First-principles data

| Crystal | Space group | Method | Wavenumber of the lowest-lying optical phonon at the Brillouin zone centre (negative if imaginary) [cm^-1] |
|---|---|---|---|
| CoNi3Cu3 | R3m | EAM (force field) | 55.91 |
| MgZr3Pt2PdIn2 | Amm2 | GGA-PBEsol | 84.43 |
| HfWTi2O8 | Cmmm | SevenNet-l3i5 (machine-learned potential) | -271.4 |
| Nb2PdAl3 | P63/mmc | MACE-MPA-0 (machine-learned potential) | 90.18 |
| V5Al4 | I4/mmm | GGA-PBEsol | 149.5 |
| Mn4RhCo3 | I4/mmm | PET-OMat-S (machine-learned potential) | 163.0 |
| Zr4NiS8 | C2/m | GGA-PBEsol | 91.13 |
| Pd2AuSi4 | R-3m | PET-OMAD-S (machine-learned potential) | 31.17 |
| MnRh6Al5 | Cmmm | MACE-MPA-0 (machine-learned potential) | 120.0 |
| Co6BSn2 | Fm-3m | SevenNet-0 (machine-learned potential) | 90.66 |
| VCrRuGa | F-43m | PET-OMat-S (machine-learned potential) | 189.7 |
| CoCuAl5 | R3m | MACE-MPA-0 (machine-learned potential) | 52.34 |
| Hf6GeAs2 | P-62m | PET-OMat-S (machine-learned potential) | 73.87 |
| HfSn2GeO8 | Cmmm | MACE-MPA-0 (machine-learned potential) | 110.9 |
| Sn3GeSi2 | Cm | GGA-PBEsol | 43.21 |
| WMoCrC3 | P3m1 | GGA-PBEsol | 174.9 |